| Crystal | Symmetry | Theory | Volume per atom [A^3/atom] |
|---|---|---|---|
| Al5P3Se3 | Pmm2 | HSE06 hybrid DFT | 22.5 |